Computed values

r2SCAN+rVV10 run on a-WO3 surface (4.1 OH nm⁻²) representing the native oxide of tungsten, reaction Hf(NMe2)4 → Hf(NMe2)3* + NMe2* (Hf(NMe2)4 = tetrakis(dimethylamido)hafnium), 1.46 nm² cell (remark: one patch of a glass that a learned potential made) finished: Hf–O separation at the saddle point for the bond that forms = 2.08 Å, N–W separation at the saddle point for the bond that forms = 2.04 Å, dTS(Hf–N) of the bond cleaved in the reaction = 2.93 Å, minimum possible magnitude of the transition state's imaginary frequency = 23 cm^-1
r2SCAN+rVV10 run on amorphous TiO2 with 4.1×10¹⁴ OH/cm², reaction HfCp(OMe)3 → Hf(C5H5)(OMe)2* + OMe* (HfCp(OMe)3 = (cyclopentadienyl)trimethoxohafnium), 1.46 nm² cell (remark: one patch of a glass that a learned potential made; the saddle may be that of another motion) finished: Hf–O separation at the saddle point for the bond that forms = 2.13 Å, O–Ti separation at the saddle point for the bond that forms = 1.85 Å, dTS(Hf–O) of the bond cleaved in the reaction = 3.04 Å, minimum possible magnitude of the transition state's imaginary frequency = 35 cm^-1